Computed values

We ran r2SCAN meta-GGA on an O atom (bonded to 2 In and 2 Zn at 1.97 to 2.19 Å) in amorphous InGaZnO4 (cooled at 3 K/ps) (defect-free, quenched sample 7) (remark: such values missed their lab check; a learned potential made the glass) and found that its nuclear quadrupole coupling constant C_Q of ¹⁷O is 2.80 MHz and its quadrupolar asymmetry parameter η_Q is 0.32.